| Compound | Case | Functional | Remark | Result |
|---|---|---|---|---|
| bare, unpassivated (1̄11) surface of the monoclinic polymorph of ZrO₂ | surface Zr atom (bonded to 6 O, and to I of the adsorbate; 1.4 Å below the adsorbate-free surface's top heavy atom; one of 4 alike) beside intact adsorbed HfI4, surface concentration Γ = 0.75 nm⁻² | HSE06 ΔSCF on r²SCAN+rVV10 geometries | its lab check passed, but had no case like this; less sure for a transition metal in a compound | ΔBE(Zr 3d5/2) vs. the substrate peak -0.20 eV |
| (0001)-oriented hexagonal La₂O₃ with a hydroxylated surface carrying 10.0 OH sites per nm² | Zr atom (in C6H18N3Zr; bonded to 3 N, and to 3 O of the surface) of the adsorbed product of the step O-H* + Zr(NMe2)4 → O-Zr(NMe2)3* + HNMe2, surface concentration Γ = 0.83 nm⁻² | PBEsol ΔSCF on r²SCAN+rVV10 geometries | not checked against measurements; one of several forms of this termination; the surface is metastable, as it has a lower form; the product may have lower forms; a little less sure, as it converged slowly; less sure for a transition metal in a compound | core-level Zr 3d5/2 binding-energy shift relative to Zr bonded to 4 N in gaseous Zr(NMe2)4 -1.33 eV |
| amorphous SiO2 with 4.1 OH per nm² | Zr atom (in C5H5Zr; bonded to 5 C, and to 3 O of the surface) of the adsorbed product of the step O-H* + (O)2Zr(C5H5)(NMe2)* → (O)3Zr(C5H5)* + HNMe2 (earlier: ZrCp(NMe2)3 binds at O-H and loses NMe2 as HNMe2, then the grafted group loses NMe2 as HNMe2 to another O-H), coverage 0.69 per nm² | HSE06 ΔSCF on r²SCAN+rVV10 geometries | not checked against measurements; one small patch, and a learned potential made the glass; the surface is metastable, as it has a lower form; the product may have lower forms; less sure for a transition metal in a compound | Zr 3d5/2 BE shift relative to Zr with 3 N and 5 C neighbors in free ZrCp(NMe2)3 molecules 2.47 eV |
| hydroxylated anatase TiO₂(001) at a terminal OH coverage of 4.7 nm⁻² | Zr atom (in C6H18N3Zr; bonded to 3 N, and to 3 O of the surface) of the adsorbed product of the step O-H* + Zr(NMe2)4 → O-Zr(NMe2)3* + HNMe2, surface concentration Γ = 0.78 nm⁻² | r²SCAN ΔSCF on r²SCAN+rVV10 geometries | not checked against measurements; the real surface's full reconstruction is left out; the product may have lower forms; less sure for a transition metal in a compound | core-level Zr 3d5/2 binding-energy shift relative to Zr bonded to 4 N in gaseous Zr(NMe2)4 1.42 eV; initial-state part of the Zr 3d5/2 shift (relative to Zr bonded to 4 N in gaseous Zr(NMe2)4) 2.48 eV; final-state (screening) part of the Zr 3d5/2 shift (relative to Zr bonded to 4 N in gaseous Zr(NMe2)4) -1.06 eV |
| bare Mo(110) | Zr atom (bonded to 4 N) of intact adsorbed Zr(NEtMe)4, coverage 0.65 per nm² | PBEsol ΔSCF on r²SCAN+rVV10 geometries | not checked against measurements; less sure for a transition metal in a compound | core-level Zr 3d5/2 binding-energy shift (relative to Zr bonded to 4 N in gaseous Zr(NEtMe)4, after adding the adsorbate-free surface's work function) -0.28 eV |